Computed values

Crystal & Symmetry & Method & Remark & ΔH$_f$ [eV per atom] \\
\hline
trigonal Bi$_3$Al$_2$In & P3m1 & DFT (PBE) & doubtful: it includes the strain energy of another functional's geometry & 0.20 \\